formula & case & method & remark & ⁶⁷Zn quadrupolar coupling constant C_Q [MHz] \\
\hline
amorphous Ga-Zn oxide (Ga:Zn = 1:5) & Zn atom (bonded to 4 O; 3.83 Å from the defect) at an O vacancy with one H 2.3 Å away (charge -1; as H on metal; the missing O was bonded to 1 Ga and 3 Zn; the metals nearest to the vacant site are Zn at 1.3 Å, Ga at 1.5 Å, Zn at 2.0 Å, Zn at 2.4 Å and Zn at 3.5 Å) & HSE06 on r2SCAN geometries & such values missed their lab check; a learned potential made the glass; metals trap two of the electrons, and in HSE06 such forms are almost never as stable as charge +1 & 26.6 \\
amorphous oxide of In and Zn in the atomic ratio 1:5 & Zn atom (bonded to 5 O; 2.59 Å from the defect) at interstitial H (charge -1; as a hydroxyl; nearest metals Zn at 2.4 Å, Zn at 2.4 Å, Zn at 2.4 Å, Zn at 2.6 Å and Zn at 2.7 Å) & HSE06 on r2SCAN geometries & such values missed their lab check; a learned potential made the glass; metals trap two of the electrons, and in HSE06 such forms are almost never as stable as charge +1; includes a lasting rearrangement of the glass & 17.9 \\
amorphous oxide of Ga and Zn in the atomic ratio 1:2 & Zn atom (bonded to 4 O; 3.78 Å from the defect) at an O vacancy holding one H (charge -1; as H on metal; the missing O was bonded to 2 Ga and 1 Zn; nearest metals Zn at 1.8 Å, Ga at 1.9 Å, Ga at 2.1 Å, Zn at 2.7 Å and Ga at 3.4 Å) & HSE06 on r2SCAN geometries & such values missed their lab check; a learned potential made the glass; metals trap two of the electrons, and in HSE06 such forms are almost never as stable as charge +1 & 38.0 \\